First-principles data

Rh10ScZr (C2/m, no. 12), [100] axis strained by -2.25%, remaining dimensions unchanged; r2SCAN (remark: without LO-TO splitting); highest Γ-point phonon frequency 262 cm⁻¹